DFT-PBEsol gives zinc on the platinum site (Zn$_{\mathrm{Pt}}$) in Sr$_{5}$Pt$_{2}$Sn in Fmmm (site fraction 1/8) a N(E) within ~0.4 eV of E$_{F}$ of 0.594 states/eV per atom.